DFT results

Q: What does r²SCAN give for AuGe3Ni4Y2 in P-4m2, No. 115?
A: The Y 4d orbital occupancy per atom is 2.1, the barycentre of the filled part of the Y 4d band referenced to the Fermi energy is -2.74 eV, the Ni 3d orbital occupancy per atom is 8.9, the barycentre of the filled part of the Ni 3d band referenced to the Fermi energy is -1.95 eV, the Au 5d orbital occupancy per atom is 9.6 and the barycentre of the filled part of the Au 5d band referenced to the Fermi energy is -5.32 eV.

Task: estimate the r²SCAN result for BaPd2Pt in R-3m, No. 166.
Answer: DOS at EF 0.68 per eV per atom

Q: What does r²SCAN+U+rVV10 give for Br6CsIn2Ti in Cm, No. 8?
A: The valence-band separation Ev1 − Ev2 within the VBM spin channel is 0.91 eV.

Task: estimate the r²SCAN shifted to the HSE06 gap result for Li3PaPb2S6 in C2/m, No. 12.
Answer: long-wavelength refractive index 2.53, electronic part of the relative permittivity (εel) 6.38, real part of the complex refractive index at 589 nm 2.69, birefringence Δn at long wavelengths 0.186, optical birefringence at 589 nm 0.233 and direct absorption edge (α = 1 μm⁻¹) 3.04 eV

Task: estimate the r²SCAN result for Ga3MgY2 in Fmmm, No. 69.
Answer: plasma frequency 3.42 eV, vF,rms 4.75 ×10⁵ m/s, electrical resistivity times electron MFP 21.9 ×10⁻¹⁶ Ω m², minimum plasma frequency 3.01 eV, maximum Drude plasma frequency 3.78 eV and product of bulk resistivity and mean free path (ρ0λ) along the optimal axis 18.5 ×10⁻¹⁶ Ω m²

Q: What does r²SCAN give for AuIr2Zr2 in P4/mbm, No. 127?
A: The imaginary part of the dielectric constant due to interband transitions at 3 eV is 16 and the imaginary part of the dielectric constant due to interband transitions at 5 eV is 13.

Task: estimate the r²SCAN result for CMgRuY2 in P4/mmm, No. 123.
Answer: Vzz(Y) -14.6 ×10²¹ V/m², EFG asymmetry parameter η at the Y site 0.71, Vzz(Mg) -1.07 ×10²¹ V/m², EFG asymmetry parameter η at the Mg site 0.00, Mg quadrupolar coupling constant CQ (absolute value) 5.15 MHz and highest-frequency Mg NQR line 1.54 MHz

Task: estimate the r²SCAN result for Al13Cr4Ge4 in F-43m, No. 216.
Answer: magnetic polarization J 0.086 T and spin polarization at EF -39 %

Task: estimate the r²SCAN result for HfFe6Ge6 in P6/mmm.
Answer: absolute value of the spin moment μS at the Fe site (SOC included) 2.52 Bohr magnetons

Q: What does r²SCAN give for FeGe9La15 in P6_3mc, No. 186?
A: The net spin moment is 0.05 μ_B/atom.

Task: estimate the r²SCAN result for CRhTa2 in R-3m, No. 166.
Answer: Vzz(Ta) 2.22 ×10²¹ V/m², EFG asymmetry parameter η at the Ta site 0.00, Ta quadrupolar coupling constant CQ (absolute value) 170 MHz, highest-frequency Ta NQR line 36.4 MHz, Vzz(Rh) -0.93 ×10²¹ V/m² and EFG asymmetry parameter η at the Rh site 0.00

Q: What does r²SCAN+rVV10 give for Ba2CaTe3 in Fddd?
A: The b-axis electron effective mass is 0.37 mₑ, the effective mass of electrons along the crystallographic a axis is 0.38 mₑ and the effective mass of electrons along the crystallographic c axis is 0.41 mₑ.